GGA-PBE gives Hf6 Si7 Ta1 in C2/m, monoclinic an average distance from the Si site to its 6 nearest neighbors of 2.662 Å.
GGA-PBE gives Hf1 O8 Si3 in P2, monoclinic an average distance from the Si site to its 6 nearest neighbors of 1.828 Å.
GGA-PBEsol gives HfSiO4 in C2/m an average distance from the Si site to its 6 nearest neighbors of 1.920 Å.
GGA-PBEsol predicts that O8 Si3 Zr1 in P2/m, monoclinic has an average distance from the Si site to its 6 nearest neighbors of 1.813 Å.